| compound | symmetry | case | theory | remark | result |
|---|---|---|---|---|---|
| cubic CsPbBr$_{3}$ | Pm$\bar{3}$m | - | SCAN | - | calculated band gap 1.83 eV |
| LaScIn$_{2}$O$_{6}$ | P$\bar{3}$m1 | - | SCAN | - | calculated band gap 2.30 eV |
| Ta$_{2}$Nb$_{2}$VN$_{5}$ | C2/m | - | SevenNet-l3i5 (machine-learned potential) | - | formation energy -0.96 eV/atom |
| MnFeNi$_{2}$ | I$\bar{4}$m2 | +2.4% biaxial strain in the (001) plane | DFT-LDA | not the ground state | magnetic moment 1.79 μB/atom |